compound  case  method  remark  result
α-cristobalite SiO2(101) with 4.9 single silanols per nm²  band of the antisymmetric C-H stretch of CH3 bonded to N (the higher in wavenumber of 2 such; 6 modes per cell) at the reacting site after the step Zr-O-H* + Hf(NMe2)4 → Zr-O-Hf(NMe2)3* + HNMe2 (earlier: ZrCl4 binds at O-H and loses Cl as HCl, then H2O replaces the grafted group's Cl with OH, releasing HCl (three times)), 1.6 nm² cell  rev-vdW-DF2  the product may have lower forms  average bond length for the stretching mode 1.103 angstrom
β-Si3N4(0001) functionalized with NH2 at 6.0/nm² and NH at 6.0/nm²  band of the symmetric N-H stretch of NH2 bonded to Si (one mode per cell) at the reacting site after the step N-H* + Hf(NEtMe)4 → N-Hf(NEtMe)3* + HNEtMe, 1.5 nm² cell  r2SCAN+rVV10  the product may have lower forms  average bond length for the stretching mode 1.013 angstrom; bond-projected interatomic force constant in Cartesian coordinates 41.2 eV/Å²